Calculated properties

Compound & Space group & Case & Functional & Remark & Result \\
\hline
non-crystalline Al2O3 with 7.2 surface OH groups per square nanometer & - & reaction C3H9OSi* + H2O → C3H10OSi + OH* at a full inhibitor layer of (dimethylamino)trimethylsilane (bound by SiMe3(NMe2) + H* → SiC3H9* + C2H7N; 2.7 per nm²), 1.11 nm² cell & r2SCAN+rVV10 & this method missed its lab check on layers' densities and losses; one patch of a glass that a learned potential made; other bonds change too; the slab has a lower form & ΔEr for forming the adsorbed products from the non-interacting reactants -0.20 eV; reaction energy between isolated reactants and isolated products 0.65 eV; ΔE_des (gaseous product) 0.85 eV \\
oxygen vacancy near the interface of germanium (001) with Al2O3 & - & 0.4 Å into the amorphous Al2O3 from interface 1, the upper (001) face of Ge against Al2O3, total charge +1, reaction: H in the O vacancy → the vacancy + H on a nearby anion & HSE06 hybrid DFT & one path at one site in one model; an end point may not be fully relaxed; may include a change elsewhere in the stack; more than one step, with one saddle converged; not checked against measurements & activation energy of the forward reaction 1.40 eV \\
am-InGaZnO4 & - & H atom (neighbours Zn at 1.63 Å (which has 3 O), Ga at 1.73 Å (3 O); nearest O at 2.47 and 2.71 Å; H at 2.26 Å) at an O vacancy holding two H (charge 0; as two H on metals; the missing O was bonded to 2 Ga and 1 Zn; nearest metals Ga at 1.7 Å, Ga at 1.9 Å, Zn at 2.0 Å, Zn at 3.8 Å and In at 3.9 Å) & r2SCAN meta-GGA & such values missed their lab check, which had only other elements; a learned potential made the glass & ²H QCC (C_Q) 0.077 MHz; EFG tensor asymmetry 0.23 \\
SnO₂:Pb (P42/mnm, 6.25% of the Sn sublattice, [Pb] = 1.7×10²¹ cm⁻³) & - & neutral dopants on a regular lattice, r2SCAN cell of the dopant-free crystal, SOC off & r2SCAN meta-GGA & not checked against measurements & ratio of free-carrier concentration in the host bands to dopant concentration 0.00 \\
aniline adsorbed on bare bixbyite In2O3(111) & - & coverage 0.56 per nm², intact & RPBE-D3//r2SCAN+rVV10 & - & ΔE_ads (negative means binding) -1.37 eV \\
HfO2 & Pca21 & vacancy of Hf next to interstitial H, charge -3, C1 symmetry, local vibrational mode: the highest of 2, mainly a stretch of O-H & RPBE at r2SCAN's lattice & - & harmonic frequency ω 3653 cm⁻¹ \\
a free-standing (11-20) film of 10 cation layers cut from wurtzite (P63mc) AlN & - & with 1 NH3 taken up on each face per 27 Å² cell & r2SCAN+rVV10 & not checked against measurements & interlayer relaxation between cation layers 1 and 2 relative to the bulk (numbered from the surface, averaged over both faces) -5.5 %; interlayer relaxation between cation layers 2 and 3 relative to the bulk (numbered from the surface, averaged over both faces) 1.1 %; interlayer relaxation between cation layers 3 and 4 relative to the bulk (numbered from the surface, averaged over both faces) -0.2 %; interlayer relaxation between cation layers 4 and 5 relative to the bulk (numbered from the surface, averaged over both faces) 0.1 %; interlayer relaxation between cation layers 5 and 6 relative to the bulk (numbered from the surface, averaged over both faces) 0.0 % \\
reaction FeH(CO)(g) + e⁻ → Fe(CO)(g) + H⁻(g) & - & - & CCSD(T)//ωB97X-D3(BJ) & not checked against measurements; a ground state's spin is unsure & Eth (thermochemical, 0 K) 2.51 eV \\
the aqueous cleavage of the Si-N bond of SiF2-NH in the ring SiF2NH(SiH2NH)2 (a cluster model of silicon nitride) by water & - & 3 further explicit waters, in pure water, associative path & B3LYP-D4/C-PCM & this method missed its lab check; ωB97M-V's Si-N barriers are far below those from measured etch rates & ΔG(lower → upper point) at T = 25 °C using the barrier-determining pair from ωB97M-V 64.9 kJ/mol \\
interstitial N at the Σ5 (310)[001] symmetric tilt grain boundary in θ-CuAl2 & - & most stable site, one solute atom per 0.91 nm² & r2SCAN meta-GGA & - & minimum N-Al distance from the solute 1.88 angstrom; nitrogen solute atomic volume from Voronoi analysis 10.3 Å³ \\
Cl⁺ elimination from InCl2⁺ in vacuum to yield InCl & - & - & ωB97M-V//ωB97X-D3(BJ) & not checked against measurements & dissociation energy (T = 0 K) 6.77 eV \\
cubic ruthenium monosilicide & #221 & self-supporting film (orientation (110), thickness 0.41 nm), 2 atomic layers, 300 K, current along [1-10] & PBEsol + non-self-consistent spin-orbit coupling on rescaled r2SCAN geometries & not checked against measurements & width-normalised Sharvin conductance GSh/W 4.89 G₀/nm; ballistic Landauer conductance per cross-sectional area G/A 0.920 ×10¹⁵ S/m²; ballistic conductance per area normalized to the bulk value 2.14; bulk-normalized conductivity (CRTA, same τ as bulk) 1.06 \\
second TS in the Si-Ge bond-breaking reaction of the SiGe model cluster Si(OH)3-GeH3 with OH⁻(aq) & - & 3 further explicit waters, etchant at 1 mol/L, associative path; at this point: Si-Ge breaks & ωB97M-V/SMD//B3LYP-D4 & - & Si-Ge Wiberg bond order (bond to the leaving group) 0.37; net atomic charge of the silicon centre from intrinsic atomic orbitals 1.80 e; charge of the departing Ge atom in the intrinsic atomic orbital basis -0.27 e \\
Mo-site-doped 2H-MoS2 (P63/mmc) with an atomic ratio Nb/(Mo + Nb) of 2% (3.7×10²⁰ cm⁻³) & - & bulk layered crystal, periodic array of neutral dopants, at the undoped r2SCAN+rVV10 lattice, no spin-orbit coupling & r2SCAN on r2SCAN+rVV10 geometries & not checked against measurements & valence band maximum minus Fermi energy for the pristine crystal with an equal number of holes in the rigid-band picture 0.241 eV; rigid-band density of states at the Fermi level of the undoped host at the same hole concentration 2.3e+21 per eV per cm³ \\
reaction Ru(tmm)(CO)3* → Ru(CH2C(CH)CH2)(CO)3* + H* on Ru(0001) precovered with 10.1 H per nm² & - & 1.59 nm² cell, tmm: trimethylenemethane & harmonic transition-state theory on r2SCAN+rVV10//rev-vdW-DF2 & the same calculation in rev-vdW-DF2 missed its lab check on clean surfaces' barriers; the search may have missed a lower arrangement of the layer; may be too fast, as any rise to the separated fragments isn't counted & log10 of the reactive sticking probability at 300 °C, assuming no blocking by the layer 0.0 \\
amorphous TiO2 with 4.1 OH per nm² & - & reaction O-[C4H12NSi]* + MoCl5 → O-MoCl4* + [C4H12NSi]Cl* at a full inhibitor layer of bis(dimethylamino)dimethylsilane (bound by SiMe2(NMe2)2 + H* → SiC4H12N* + C2H7N; 2.0 per nm²), 1.46 nm² cell & optB88-vdW//r2SCAN+rVV10 & not checked against measurements; one patch of a glass that a learned potential made & transition-state level, with the zero of energy at the separated reactants 0.05 eV; ΔEr for forming the adsorbed products from the non-interacting reactants -0.92 eV \\